Calculated properties

r²SCAN-D4//ωB97X-D3(BJ) gives the gas-phase dissociative ionization e⁻ + Ru(C4H6)(CO)3 → Ru(CO)3 + 1,3-C4H6⁺ + 2 e⁻ (ligand: butadiene) (remark: not checked against measurements) a thermochemical threshold Eth(0 K) of 11.37 eV. CCSD(T)//ωB97X-D3(BJ) gives the gas-phase ion-pair formation e⁻ + ZnCl(OMe) → Zn(OMe)⁺ + Cl⁻ + e⁻ (remark: not checked against measurements) a thermochemical threshold Eth(0 K) of 9.34 eV.